Calculated properties

Compound, Symmetry, System, measured, Method, Remark, Result
HfTeH2, R3m, -, -, SevenNet-l3i5 (machine-learned potential), -, softest optical mode frequency at q = 0 (negative if unstable) 101.8 cm⁻¹
SrInN, P4/nmm, "(100) surface, 9.6 Å film", -, rMS-RPBEl, doubtful: it includes the strain energy of another functional's geometry, surface energy γ 0.8 J/m2
La5As4S, I4/mmm, "(110) surface, 9.1 Å film", -, HSE06, -, calculated energy gap 0.0 eV
Ba2O6SnTi, "Fm-3m, No. 225", -, -, MACE-MPA-0 (machine-learned potential), -, ΔHf -2.8 eV atom⁻¹
BaIn2Ir, "R3m, No. 160", "Sn substituting for In (site 2 of 2), 1 in every 16 substituted", -, N12, -, D(E) averaged from about 0.4 eV below to about 0.4 eV above EF 0.570 states/eV per atom
CdO(001) surface, "Fm-3m, No. 225", film thickness 11.8 Å, "CdO (Fm-3m): mean surface energy 0.5 J/m² (rough surface enthalpy from heat of dissolution of powder, heat of solution calorimetry)", PBEsol, -, surface energy γ 0.7 J/m2
InAl8, I4/mmm, "(100) surface, 13.2 Å film", -, SevenNet-0 (machine-learned potential), -, surface energy γ 0.5 J/m2
Ti4Cu3Al, P4mm, "neutral Ti vacancy (site 4 of 4), 32-atom cell, from the pure elements", -, MACE-MPA-0 (machine-learned potential), -, energy of formation 2.3 eV